Computed values

crystal  theory  remark  dissociation energy at 0 K [eV]
gas-phase dissociation SnF4(C2H4)⁺ (in loosely held pieces) → SnF3(C2H4) + F⁺  ωB97M-V//ωB97X-D3(BJ)  not checked against measurements  11.83